Computed values

We ran r2SCAN+rVV10 on HoNd2Rb3Te6 in C2/m and found that its electron effective mass is 0.50 electron masses.
We ran r2SCAN on CaFH3K2 in Immm and found that its electron effective mass is 0.87 electron masses.
When AcK2Se4U in P2/m is calculated with r2SCAN+rVV10, the electron effective mass is 0.44 electron masses.
We ran r2SCAN+rVV10 on AlBiCu2Se4 in I-42m and found that its electron effective mass is 0.67 electron masses.
We ran r2SCAN+rVV10 on Ag2Se3TeY2 in Cm and found that its electron effective mass is 0.49 electron masses.
We ran r2SCAN on BiZnF5 in C2/c and found that its electron effective mass is 0.69 electron masses.
When Cs3O2Pd in Pnnm is calculated with r2SCAN+rVV10, the electron effective mass is 7.20 electron masses.
We ran r2SCAN+rVV10 on K3NaPa2Se6 in C2/m and found that its electron effective mass is 17.00 electron masses.
When UO2F2 in R-3m is calculated with r2SCAN+rVV10, the electron effective mass is 49.00 electron masses.
When Ho2K3NdTe6 in C2/m is calculated with r2SCAN+rVV10, the electron effective mass is 0.48 electron masses.
When C16H19BrO3 in P-1 is calculated with r2SCAN+rVV10, the electron effective mass is 38.00 electron masses.
When C20H20Cu5N6O14 in P-1 is calculated with r2SCAN+rVV10, the electron effective mass is 33.00 electron masses.
We ran r2SCAN+U on Cs3BaNi2F9 in P-3m1 and found that its electron effective mass is 16.00 electron masses.
We ran r2SCAN+U on BaTi8O16 in P-1 and found that its electron effective mass is 9.00 electron masses.
When ZnW2O6 in Cc is calculated with r2SCAN+U, the electron effective mass is 2.10 electron masses.
When KNaC2 in Pnma is calculated with r2SCAN, the electron effective mass is 1.70 electron masses.
When SnSO4 (stannous sulfate) in P-1 is calculated with r2SCAN+rVV10, the electron effective mass is 1.80 electron masses.
When AlKP in C2/m is calculated with r2SCAN, the electron effective mass is 0.53 electron masses.
We ran r2SCAN+rVV10 on AlInTe3 in P21/c and found that its electron effective mass is 0.53 electron masses.
When Ag2F5 in C2/m is calculated with r2SCAN, the electron effective mass is 1.60 electron masses.
We ran r2SCAN on MoO6PTl in Fddd and found that its electron effective mass is 4.00 electron masses.
When calcite calcium carbonate is calculated with r2SCAN, the electron effective mass is 2.10 electron masses.
When AsCuMg in Pnma is calculated with r2SCAN, the electron effective mass is 0.25 electron masses.
When Mn2O5Tb in Pbam is calculated with r2SCAN+U, the electron effective mass is 4.80 electron masses.